Crystal & Space group & System & lab value & Theory & Remark & Specific surface energy [J m-2] \\
\hline
AlNb & P$\bar{6}$m2, no. 187 & (11$\bar{2}$0)-oriented surface, film thickness 7.3 Å & - & PET-OMat-S (machine-learned potential) & - & 1.71 \\
WHfN$_{2}$ & P$\bar{6}$m2, no. 187 & (11$\bar{2}$0)-oriented surface, film thickness 8.8 Å & - & r2SCAN & doubtful: it includes the strain energy of another functional's geometry & 2.62 \\
NiPdGe$_{2}$ & Pmn2$_{1}$, no. 31 & (100)-oriented surface, film thickness 5.2 Å & - & PBEsol & - & 1.39 \\
PtLu$_{2}$Li & Fm$\bar{3}$m, no. 225 & (110)-oriented surface, film thickness 4.8 Å & - & r2SCAN & - & 1.11 \\
VO$_{2}$(R) & - & (100)-oriented surface, film thickness 11.5 Å & - & PBE & - & 0.45 \\
Li2O & Fm-3m & (110) surface, 11.5 Å film & - & PBE & - & 0.93 \\
C40 TaSi$_{2}$ & P6$_{2}$22, no. 180 & (0001)-oriented surface, film thickness 4.4 Å & - & PBEsol & doubtful: it includes the strain energy of another functional's geometry & 2.46 \\
MgO & Fm-3m & (110) surface, 22.3 Å film & MgO (Fm-3m): surface energy = 1.2 J/m² (single crystal, solid-vapour) & PBE & doubtful: it includes the strain energy of another functional's geometry & 2.16 \\
NbSiAs & P4/nmm, no. 129 & (100)-oriented surface, film thickness 6.9 Å & - & MACE-MPA-0 (machine-learned potential) & - & 1.86 \\
BiSb & P2$_{1}$/m, no. 11 & (010)-oriented surface, film thickness 4.5 Å & - & rVV10 & doubtful: it includes the strain energy of another functional's geometry & 0.40 \\
Ga$_{3}$PAs$_{2}$ & Pmn2$_{1}$, no. 31 & (100)-oriented surface, film thickness 7.9 Å & - & WC & doubtful: it includes the strain energy of another functional's geometry & 0.71 \\
beta-Sn & I41/amd & (101) surface, 5.7 Å film & Sn (I41/amd): mean surface energy = 0.685 J/m² (at the melting point) & PBE & - & 0.31 \\